Simulation summary

OH-terminated amorphous SiO2 (4.1 OH nm⁻²), reaction O-H* + Si3H8 → O-SiH2(SiH3)* + SiH4, 1.45 nm² supercell | r2SCAN+rVV10 (remark: this method missed its lab check on barriers; one patch of a glass that a learned potential made; the slab has a lower form) | energy barrier with respect to the adsorbed state 1.85 eV | transition-state energy relative to the separated reactants 1.20 eV
chlorine-covered silicon (110) surface, reaction SiH4(g) + Cl* → SiH3* + HCl(g) (exchange with a surface group; the two bonds swap partners) at a surface Si atom, 1.25 nm² surface cell | ωB97M-V//r2SCAN+rVV10 with a CCSD(T) cluster correction (remark: not checked against measurements; includes the strain of a crowded layer) | activation energy with respect to the adsorbed reactant 3.75 eV | transition-state energy relative to the separated reactants 3.57 eV | reverse reaction barrier relative to the adsorbed product state 3.21 eV | overall energy barrier including desorption (largest rise from any state to a later one) 3.75 eV